[LDA] rhombohedral bismuth ferrite (space group R3c, No. 161), +6.75% shear, axes [1-100] and [0001]: net magnetic moment = 0.00 μB per atom [experimental value: BiFeO3 (perovskite): saturation moment per atom 0.01 μB (in a saturating field, 5 K, weak ferromagnetism of canted antiferromagnet, epitaxial film, SQUID magnetometry)]
[LDA] Ti2Ag3 (space group Cmcm): net magnetic moment = 0.36 μB per atom
[PBEsol] Fe5GaIn2 (space group P4/mmm), at 10 GPa: net magnetic moment = 1.22 μB per atom
[HSE06] NiFe3O6 (space group Cmmm), -4.5% uniaxial strain along [001] (remark: doubtful: the k-mesh, or the interpolation on it, may be too coarse): net magnetic moment = 0.54 μB per atom